DFT results

alpha-quartz SiO<sub>2</sub> in No. 154, silicon-site iridium (IrSi), charge +2, spin 1/2, about C2 symmetry, nucleus: Ir with 4 O at 1.77 to 1.80 Å, part of the defect and with the most spin / HSE06 (remark: transition-metal guests' couplings missed their lab check; the orbital term is left out, and may be large; the isotropic part lacks core polarization; in a test radical the isotropic part was over 25% off the all-electron value) / axial ¹⁹³Ir hyperfine coupling b (A∥ = a + 2b) -16.2 MHz